Relaxed structures from a DFT study of the gas-phase oxidative addition Ir(EtCp) + SiHCl3 → IrH(SiCl3)(EtCp)

They can include metastable forms and fragments. Learned potentials proposed many of the starting structures.

A free molecule (7 C, 3 Cl, 10 H, 1 Ir and 1 Si atoms, singlet), relaxed in ωB97X-D3(BJ):
22
pbc="F F F"
Ir 0.968 -0.671 0.439
C -0.851 2.147 -1.037
H 0.249 2.142 -1.044
H -1.195 3.184 -1.171
H -1.198 1.568 -1.908
C -1.381 1.568 0.272
H -2.484 1.63 0.291
H -1.02 2.17 1.121
C -0.994 0.134 0.518
C -1.004 -0.951 -0.45
H -1.178 -0.842 -1.519
C -0.716 -2.164 0.226
H -0.629 -3.151 -0.226
C -0.571 -1.857 1.63
H -0.318 -2.574 2.41
C -0.79 -0.477 1.821
H -0.753 0.058 2.769
Cl 2.472 -1.34 -2.968
Si 2.488 -0.397 -1.152
Cl 3.217 -1.815 0.334
Cl 3.878 1.077 -1.361
H 1.811 0.561 1.003

A free molecule (7 C, 3 Cl, 10 H, 1 Ir and 1 Si atoms, singlet), relaxed in ωB97X-D3(BJ):
22
pbc="F F F"
Ir 0.413 1.323 0.004
C 0.514 -2.423 0.401
H 1.435 -1.84 0.248
H 0.681 -3.438 0.011
H 0.348 -2.507 1.487
C -0.672 -1.768 -0.301
H -1.583 -2.367 -0.123
H -0.511 -1.763 -1.391
C -0.97 -0.359 0.138
C -0.692 0.226 1.438
H -0.237 -0.289 2.282
C -1.281 1.55 1.472
H -1.268 2.239 2.315
C -1.805 1.805 0.187
H -2.248 2.746 -0.14
C -1.638 0.634 -0.637
H -1.976 0.52 -1.666
Cl 2.06 -0.433 -2.894
Si 2.164 0.744 -1.222
Cl 4.151 0.827 -0.787
Cl 1.503 2.754 -1.754
H 1.612 1.819 0.932
